DFT results

amorphous IGO (In:Ga = 95:5)
functional: DFT-r2SCAN
remark: a learned potential made the glass
static dielectric constant: 15.606

amorphous Si81Mg11Al8 oxide
functional: r2SCAN with HSE06's shift
remark: a learned potential made the glass
calculated Tauc bandgap E$_g$: 6.985 eV
index of refraction (n) for 633 nm light: 1.487